We ran PBEsol (partly with r2SCAN force constants) + T-matrix and Boltzmann transport on interstitial O in BN (space group F-43m) (neutral, 1e20 defects/cm³) (remark: the same calculation in r2SCAN missed its lab check; from a small supercell, whose images affect the defect strongly) and found that its reduction of the lattice thermal conductivity at 300 K is 51 % and its added thermal resistivity at 300 K is 1.2 m K/kW.

We ran DFT-r2SCAN on substitutional Cl on the O site in monoclinic Ga2O3 (threefold-coordinated O site with two octahedral Ga neighbors, +1 charge state) and found that its displacement of Cl from the lattice site is 0.36 Å.